compound & case & functional & remark & result \\
\hline
fluorinated monoclinic HfO2(-111), with 18.3 F per nm² & surface Hf atom (bonded to 4 F and 4 O; 2.2 Å below the adsorbate-free surface's top heavy atom; one of 2 alike) beside intact adsorbed CoCp(CO)2, coverage 0.76 per nm² & HSE06 ΔSCF on r2SCAN+rVV10 geometries & its lab check passed, but had no case like this; the surface is metastable, as it has a lower form; a bond of the surface opens; less sure, as electrons probably drifted into a level that the hole pulls down; less sure for a transition metal in a compound & core-level Hf 4f7/2 binding-energy shift (relative to the substrate's own line) 0.90 eV \\
TiN(111), with a full layer of O in the places of the next N, and H on one O in three & Hf atom (in C8H27HfN4; bonded to 4 N, and to O of the surface) of reacted Hf(NMe2)4 (turned into C8H27HfN4 (with H3 from the slab, on O)), coverage 0.62 per nm² & PBEsol ΔSCF on r2SCAN+rVV10 geometries & not checked against measurements; an idealized termination; other products may be lower; less sure for a transition metal in a compound & core-level Hf 4f7/2 binding-energy shift (relative to Hf bonded to 4 N in gaseous Hf(NMe2)4, after adding the adsorbate-free surface's work function) 0.34 eV \\
am-Al2O3 with a surface OH concentration of 7.2 per nm² & Hf atom (bonded to 4 O, and to 2 O of the surface) of intact adsorbed Hf(OtBu)4, coverage 0.45 per nm² & HSE06 ΔSCF on r2SCAN+rVV10 geometries & not checked against measurements; one small patch, and a learned potential made the glass; the surface is metastable, as it has a lower form; partly dissociated, with a bond stretched by over 18%; a bond of the surface opens; less sure for a transition metal in a compound & core-level Hf 4f7/2 binding-energy shift (relative to Hf bonded to 4 O in gaseous Hf(OtBu)4) 0.51 eV \\
Ir(111) (clean surface) & Hf atom (bonded to 4 N, and to 2 Ir of the surface) of intact adsorbed Hf(NEtMe)4, coverage 0.63 per nm² & r2SCAN ΔSCF on r2SCAN+rVV10 geometries & not checked against measurements; less sure for a transition metal in a compound & core-level Hf 4f7/2 binding-energy shift (relative to Hf bonded to 4 N in gaseous Hf(NEtMe)4, after adding the adsorbate-free surface's work function) 0.63 eV; initial-state part of the Hf 4f7/2 shift (relative to Hf bonded to 4 N in gaseous Hf(NEtMe)4, after adding the adsorbate-free surface's work function) 2.61 eV; final-state (screening) part of the Hf 4f7/2 shift (relative to Hf bonded to 4 N in gaseous Hf(NEtMe)4, after adding the adsorbate-free surface's work function) -1.98 eV \\